Computed values

r²SCAN predicts that Pb on C's site in Si2CN4 (space group Aea2) has a distance from the Pb atom to its nearest neighbour, N (charge +1) of 2.14 Å, a displacement of the Pb atom from the lattice site (charge +1) of 1.87 Å, a distance from the Pb atom to its nearest neighbour, N (charge 0) of 1.94 Å, a displacement of the Pb atom from the lattice site (charge 0) of 0.54 Å, a distance from the Pb atom to its nearest neighbour, N (charge -1) of 2.05 Å and a displacement of the Pb atom from the lattice site (charge -1) of 0.86 Å.